Formula & System & Functional & Remark & Log10 of the uptake rate on Si3N4 over that on SiO2 (250 °C) & Log10 of the uptake rate on Si3N4 over that on SiO2 (350 °C) \\
\hline
a-Si$_3$N$_4$ (4.3 NH$_2$/nm², 4.3 NH/nm²) vs. a-SiO$_2$ (4.1 OH/nm²) & initial uptake of (ethylcyclopentadienyl)(pyrrolyl)ruthenium with no inhibitor, precursor at 10 Pa & transition-state theory on ωB97M-V//r2SCAN+rVV10 (no better than guessing on published processes) & r2SCAN+rVV10 missed its lab check on sticking probabilities; first steps on ideal surfaces, not a film's selectivity; one patch of a glass that a learned potential made; the slab has a lower form; this approach missed its lab check on selectivity; uptake on SiO2 is rough & -9.9 & -8.2 \\